Calculated properties

Q: What does r²SCAN give for PtRh2Ti (space group P4/mmm)?
A: The Im ε_inter at ħω = 3 eV is 30 and the Im ε_inter at ħω = 5 eV is 6.4.

Q: What does r²SCAN give for NiYbGe (space group Pnma)?
A: The mean atomic volume is 17 A^3/atom.

Q: What does r²SCAN give for B2 AuLu (space group Pm-3m)?
A: The Im ε_inter at ħω = 0.5 eV is 34, the Im ε_inter at ħω = 0.75 eV is 46, the Im ε_inter at ħω = 1 eV is 35, the Im ε_inter at ħω = 1.25 eV is 13, the Im ε_inter at ħω = 1.5 eV is 6.6 and the Im ε_inter at ħω = 2 eV is 4.3.

Q: What does HSE give for CaNiF5 (space group C2/c)?
A: The calculated minimum direct band gap is 3.64 eV.

Task: estimate the r²SCAN+rVV10 result for CdMgSe2 (space group P-4m2).
Answer: elastic stiffness constant C11 78.9 GPa, elastic stiffness constant C12 32.4 GPa, elastic stiffness constant C13 46.3 GPa, elastic stiffness constant C33 62.2 GPa, elastic stiffness constant C44 23.2 GPa and elastic stiffness constant C66 8.9 GPa

Task: estimate the r²SCAN result for TiCrNiS4 (space group Imma).
Answer: worst-axis ρ_0λ 175 ×10⁻¹⁶ Ω m² and degree of spin polarization of the current 72 %

Q: What does r²SCAN give for Al2AgLaSi (space group Imm2)?
A: The mean net atomic charge of La from Bader analysis is 1.40 e, the mean net atomic charge of Ag from Bader analysis is -1.05 e, the mean net atomic charge of Al from Bader analysis is 0.71 e and the mean net atomic charge of Si from Bader analysis is -1.78 e.

Q: What does r²SCAN give for Ga2Cu3Sr (space group Cmcm) (remark: metallic, and in good metals electrons carry most of the heat)?
A: The ratio of bulk modulus to shear modulus is 2.21, the longitudinal speed of sound is 4.33 km s⁻¹, the sound velocity v_T (shear mode) is 2.30 km s⁻¹, the average sound speed v_avg is 2.57 km s⁻¹, the Θ_D is 294 K and the lower limit of lattice thermal conductivity is 0.74 W/mK.

Task: estimate the r²SCAN result for Hf3Pt2Si3 (space group Cmcm).
Answer: mean atomic volume 16 A^3/atom

Task: estimate the r²SCAN result for Mn3Rh3Se8 (space group R-3m).
Answer: manganese 3d density of states at the Fermi energy per eV per manganese atom 0.30, rhodium 4d density of states at the Fermi energy per eV per rhodium atom 0.10 and selenium 4p density of states at the Fermi energy per eV per selenium atom 0.22

Q: What does r²SCAN+SOC give for Pb2ZnSi2O7 (space group P-421m)?
A: The valence-band spin splitting is 0.00 meV and the SOC-induced conduction-band spin splitting is 0.00 meV.

Task: estimate the r²SCAN result for PtTi6C4 (space group Cmcm).
Answer: mean net atomic charge of Ti from Bader analysis 1.63 e, mean net atomic charge of Pt from Bader analysis -2.05 e and mean net atomic charge of C from Bader analysis -1.93 e